Within r2SCAN meta-GGA, Y2AlSn2 [Immm] is found to have a V/N of 25.4 Å3/atom.
VAgAu [Cm] (SL with (m, n) = (1, 1)) was studied in r2SCAN meta-GGA, where its density of states within about 0.4 eV of the Fermi energy equals 0.556 states/eV per atom.